First-principles data

Calculations on tetragonal Zn₂Mg₃O₅ (I4/mmm, tetragonal) with rigid-ion Morse (force field) yield a mean atomic volume of 9.3 Å^3/atom.
Calculations on rhombohedral Cu₄SrAs₂ (R-3m, rhombohedral) (-2% (0001) biaxial strain) with r²SCAN yield a perpendicular strain ε_⊥ along the (0001) normal of 1.380 %.
Calculations on monoclinic MoWSe₂Te₂ (Pm, monoclinic) (under uniaxial strain of -2% in the [100] direction) with rev-vdW-DF2 yield a d_max from Se to its first coordination shell of 2.643 Å and a mean lateral strain ε_lat of 0.640 %.
With GGA-PBEsol, we obtain for cubic PrN (Fm-3m, cubic) (-0.5% (001) biaxial strain) (remark: without LO-TO splitting) a highest Γ-point phonon frequency of 275 cm-1.